{"formula": "(2×1)-reconstructed Ge(100) with one H on every dimer atom after H→Cl exchange of 6.3 per nm²", "case": "removal of one surface atom as GeCl(g), 1.28 nm² cell", "xc": "HSE06//r2SCAN+rVV10", "remark": "not checked against measurements; an upper bound", "ΔE_removal at the most favorable site found, with any ligands drawn from the surface [eV]": 4.50}
{"formula": "ZrO2(-111) (monoclinic, clean surface)", "case": "ordered monolayer of the alcohol C10H5F17O (R-OH → RO* + H*, R = 1H,1H,2H,2H-perfluorodecyl, H* on a surface anion), 2.25 molecules per nm², 1 per cell", "xc": "optB88-vdW on rev-vdW-DF2 geometries", "remark": "this kind of calculation missed its lab check; such changes were mostly too negative", "change in work function after coating, taken as the vacuum-level step with band bending neglected [eV]": -1.02}
{"formula": "adsorbate-free Cu (100) facet", "case": "surface Cu atom (bonded to 8 Cu, and to O of the adsorbate; 0.1 Å above the adsorbate-free surface's top heavy atom; one of 2 alike) beside intact adsorbed iPrOH, coverage 0.99 per nm²", "xc": "r2SCAN on r2SCAN+rVV10 geometries", "Bader atomic charge q(Cu) in the electronic ground state [e]": 0.12, "net Bader charge of the core-ionized copper atom, core-hole charge included [e]": 0.60}
{"formula": "bare (110)-oriented Mo", "case": "band of the bend of CH bonded to two C and two Mo (mixed with the C-C stretch of CH bonded to two C and two Mo; the 6th highest in wavenumber of 7 such; 4 modes per cell) at the reacting site before the step C5H5* + H* → CpH (earlier: CpH dissociates at a bond to H), 1.1 nm² cell", "xc": "rev-vdW-DF2", "remark": "not checked against measurements", "IR intensity per cell with the field normal to the surface [km/mol]": 1.4}
{"formula": "the reaction Mo((CH3)3CN)2(N(CH3)2)2* → Mo(CH3C(CH2)(CH3)N)((CH3)3CN)(N(CH3)2)2* + H* on Si-terminated Mo5Si3(110)", "xc": "rev-vdW-DF2", "remark": "this method puts whole depositions too far uphill", "ΔE of reaction with adsorbates at infinite separation [eV]": -0.40}
{"formula": "hydroxyl-covered α-Al2O3(1-102) with terminal OH at 4.1/nm² and bridge-bonded OH at 4.1/nm²", "case": "band of the bend of OH bonded to three Al (the highest in wavenumber of 4 such; 2 modes per cell) at the reacting site after the step O-H* + SiMe3(NMe2) → O-SiMe3* + HNMe2, 1.2 nm² cell", "xc": "rev-vdW-DF2", "remark": "such values missed their lab check in r2SCAN+rVV10; the product may have lower forms", "mean harmonic wavenumber weighted by IR intensity [cm-1]": 1226}
{"formula": "amorphous indium gallium oxide with an atomic In:Ga ratio of 1:5", "case": "O atom (bonded to 3 Ga at 1.82 to 1.96 Å) (the higher in coupling of 2 such), defect-free, quenched sample 5", "xc": "r2SCAN with semicore states", "remark": "such values missed their lab check; a learned potential made the glass", "¹⁷O quadrupolar coupling constant C_Q [MHz]": 5.95}
{"formula": "rutile SnO2", "sg": "P42/mnm", "case": "Al on Sn's site next to Nb on Sn's site, in its lowest form at each charge", "xc": "HSE06", "remark": "not checked against measurements", "relaxation volume in charge state 0 [Å³]": -10.0, "biaxial strain coefficient of the formation energy, (001) plane, tensile strain positive, charge state q = 0 [meV/%]": 105, "dE_f/dε (uniaxial stress ∥ [100], tensile ε > 0, q = 0) [meV/%]": 22}
{"formula": "AlCl3 adsorbed on the Cl-precovered (6.6 nm⁻²), Al/Co-terminated CoAl(110) surface", "case": "slab area 0.91 × 10⁻¹⁴ cm² per cell", "xc": "optB88-vdW//rev-vdW-DF2", "remark": "the same calculation in rev-vdW-DF2 missed its lab check on clean surfaces; the layer rearranges into a higher form than its reference, and a lower one may exist; an adsorbed state may be short-lived", "adsorbate binding energy (negative = attractive) [eV]": -0.98}
{"formula": "BeSe", "sg": "F-43m", "case": "in tension along [111], other stresses relaxed", "xc": "r²SCAN", "lateral strain in the [1-10] direction at 13.8% elongation [%]": -1.3, "lateral strain in the [1-10] direction at 15% elongation [%]": -1.3}
{"formula": "W at the Σ7 (321)[-111] symmetric tilt grain boundary in fcc Rh", "case": "one solute atom per 0.81 nm²", "xc": "RPBE", "remark": "the same calculation in r2SCAN missed its lab check", "min E_seg vs. substitutional solute in bulk Rh (E_seg < 0: segregation favored) [eV]": -0.02}
{"formula": "aqueous cleavage of the Zr-O bond of ZrF3-OSi(OH)3 (a cluster model of a silicate of Zr) by water", "case": "3 further explicit waters, in pure water, hydrolysis", "xc": "ωB97M-V/SMD//B3LYP-D4", "remark": "this method missed its lab check; includes the metal's uptake of water; the metal may hold too few waters; forms with a further bridge, which can be much lower, were left out", "G(reactant complex) − G(separated reactants) at 25 °C [kJ/mol]": -77.7, "relative Gibbs free energy of the Zr–O cleavage TS at 25 °C (separated reactants = 0) [kJ/mol]": -24.7, "Gibbs free energy of the product complex relative to the separated reactants at 25 °C [kJ/mol]": -53.0}